{"compound": "Ca5N2Sn3Sr2", "space_group": "Cmmm, No. 65", "method": "r2SCAN meta-GGA", "volume [Å³/atom]": 25.6}
{"compound": "CuGaTe3Zr", "space_group": "P2_1/m, No. 11", "method": "HSE06 hybrid DFT", "theoretical band gap [eV]": 0.21}
{"compound": "FrTlPb", "space_group": "Cm", "method": "r2SCAN meta-GGA", "states at Fermi level with spin-orbit coupling [per eV per atom]": 0.41}
{"compound": "scandium(III) selenide (Sc2Se3)", "space_group": "C2/m, No. 12", "method": "HSE06 hybrid DFT", "theoretical band gap [eV]": 1.40, "experimental value": "Sc2Se3 (Fddd): band gap = 2.13 eV"}